Calculated properties

1. In3Ir2TiZr2 (010) surface (#38), 19.3 Å film: r2SCAN mean distance to the nearest neighbour 2.736 Å, distance between the film's outermost nuclei 18.03 Å, shortest distance between two atoms 2.560 Å
2. ScLuO2 (11-20) surface (#166), 3.5 Å film: r2SCAN mean distance to the nearest neighbour 2.026 Å, distance between the film's outermost nuclei 1.906 Å, shortest distance between two atoms 2.001 Å
3. CoRh2Sb (100) surface (#139), 5.9 Å film: r2SCAN mean distance to the nearest neighbour 2.624 Å, distance between the film's outermost nuclei 4.410 Å, shortest distance between two atoms 2.563 Å
4. VTlK2Se4 (001) surface (#121), 19.1 Å film: r2SCAN mean distance to the nearest neighbour 2.612 Å, distance between the film's outermost nuclei 18.20 Å, shortest distance between two atoms 2.243 Å
5. Al2Ga2Yb (100) surface (#139), 8.3 Å film: r2SCAN (remark: doubtful) mean distance to the nearest neighbour 2.665 Å
6. InAg2ScO4 (11-20) surface (#164), 8.1 Å film: HSE06 mean distance to the nearest neighbour 2.048 Å, distance between the film's outermost nuclei 6.629 Å, shortest distance between two atoms 1.985 Å
7. ZnTa2Ti2 (010) surface (#69), 8.7 Å film: r2SCAN mean distance to the nearest neighbour 2.727 Å, distance between the film's outermost nuclei 6.471 Å, shortest distance between two atoms 2.612 Å
8. YAsO (100) surface (#44), 3.9 Å film: r2SCAN mean distance to the nearest neighbour 2.308 Å, distance between the film's outermost nuclei 4.154 Å, shortest distance between two atoms 2.162 Å
9. FeTi2 (110) surface (#139), 10.4 Å film: r2SCAN mean distance to the nearest neighbour 2.455 Å, distance between the film's outermost nuclei 8.336 Å, shortest distance between two atoms 2.411 Å
10. Ga8Pd6Mg (10-11) surface (#148), 11.8 Å film: r2SCAN mean distance to the nearest neighbour 2.504 Å, distance between the film's outermost nuclei 10.63 Å, shortest distance between two atoms 2.481 Å
11. AgAu3Sc2 (110) surface (#99), 9.9 Å film: r2SCAN mean distance to the nearest neighbour 2.832 Å, distance between the film's outermost nuclei 7.593 Å, shortest distance between two atoms 2.793 Å
12. ZrPS (100) surface (#129), 5.3 Å film: r2SCAN mean distance to the nearest neighbour 2.568 Å, distance between the film's outermost nuclei 3.559 Å, shortest distance between two atoms 2.522 Å